Computed values

DFT (r2SCAN) gives FrP2IO8 [C2/m] an electron density of states mass of 4.5 m_e, an effective density of conduction states at 300 K of 2.4e+20 per cm³, a distance to the next conduction band of 0.39 eV, a hole mass of 2.6 m_e, a hole density of states mass of 4.4 m_e and an effective density of valence states at 300 K of 2.3e+20 per cm³.
DFT (r2SCAN) predicts that RhMo3Ta4 [Pmmm] (remark: metallic, and in good metals electrons carry most of the heat) has a bulk over shear modulus of 2.53, a longitudinal sound speed of 5.16 km/s, a transverse sound speed of 2.62 km/s, a mean sound speed of 2.94 km/s, a Debye temperature of 344 K and a minimum lattice thermal conductivity of 0.90 W/(m K).
DFT (r2SCAN) gives YAgGa2 [Pnma] a formation energy of -0.56 eV/atom.
r2SCAN+rVV10 predicts that U3CeK4S8 [R-3m] has a magnetic moment of 0.62 μB/atom.